DFT results

With DFT-r2SCAN, we obtain for AgMg8Cd7Te16 [#1] a V/N of 34.3 Å^3/atom.